DFT results

Q: What does mBJ give for monoclinic Rh2P2SeS [P21]?
A: The median photon energy of the optical transitions is 3.743 eV.

Task: estimate the DFT-HSE06 result for monoclinic CuAg3Hg2Si2Se4Te4 [C2].
Answer: median photon energy of the optical transitions 4.453 eV

Task: estimate the SCAN result for tetragonal CdZn4O5 [I-4].
Answer: median photon energy of the optical transitions 5.745 eV

Q: What does LC-ωPBE give for Ir3RhP8 [P1]?
A: The median photon energy of the optical transitions is 9.697 eV.

Task: estimate the DFT-HSE06 result for monoclinic KNaCdPbS4 [C2].
Answer: median photon energy of the optical transitions 6.229 eV

Q: What does DFT-HSE06 give for monoclinic Mg2Cd2HgSSe4 [Pm]?
A: The median photon energy of the optical transitions is 6.247 eV.

Q: What does evGW0@r2SCAN give for orthorhombic InAl2Ga2Sb5 [Imm2]?
A: The median photon energy of the optical transitions is 4.170 eV.

Task: estimate the HSE12 result for SnC6Si [I-4].
Answer: median photon energy of the optical transitions 8.129 eV

Q: What does DFT-PBEsol give for wurtzite BeO?
A: The median photon energy of the optical transitions is 13.68 eV.

Task: estimate the SCAN0 result for rhombohedral Ba2RaAl3Si3H3 [R3].
Answer: median photon energy of the optical transitions 4.309 eV

Task: estimate the mBJ result for cubic RhPS [P213].
Answer: median photon energy of the optical transitions 3.974 eV

Task: estimate the DFT-r2SCAN result for orthorhombic K2Li2TiSe4 [C222].
Answer: median photon energy of the optical transitions 5.559 eV

Q: What does DFT-r2SCAN give for the point defect Te_S in tetragonal MgSO4 [I-4] (site fraction 1/4)?
A: The median photon energy of the optical transitions is 12.43 eV.

Q: What does DFT-PBEsol give for SrGe2O5 [P-1]?
A: The median photon energy of the optical transitions is 9.526 eV.

Task: estimate the DFT-PBEsol result for monoclinic Li5CuO4 [C2/m].
Answer: median photon energy of the optical transitions 3.481 eV

Task: estimate the GW (G0W0@r2SCAN) result for monoclinic ZrW2O8 [C2/m].
Answer: median photon energy of the optical transitions 8.855 eV

Task: estimate the HSE06+D3(BJ) result for monoclinic HfZrSn2S8 [P2/m].
Answer: median photon energy of the optical transitions 5.987 eV

Task: estimate the B1WC result for orthorhombic ZnAg2SiS4 [Fmm2].
Answer: median photon energy of the optical transitions 7.058 eV

Q: What does DFT-HSE06 give for BaLuCuS3 [Cmcm]?
A: The median photon energy of the optical transitions is 6.623 eV.

Q: What does DFT-r2SCAN give for orthorhombic YGa2ScN4 [Pmm2]?
A: The median photon energy of the optical transitions is 6.046 eV.

Task: estimate the DFT-HSE06 result for ilmenite-type CdTiO3.
Answer: median photon energy of the optical transitions 8.523 eV

Task: estimate the DFT-r2SCAN result for ZrFe2Sn [Fm-3m].
Answer: median photon energy of the optical transitions 2.169 eV

Q: What does rSCAN give for LiCuAg2Cl4 [I-42m]?
A: The median photon energy of the optical transitions is 8.561 eV.

Task: estimate the DFT-r2SCAN result for the neutral point defect As_Al (site 1 of 3) in tetragonal GaAl5As6 [P-4m2] (48 atoms per supercell).
Answer: median photon energy of the optical transitions 4.605 eV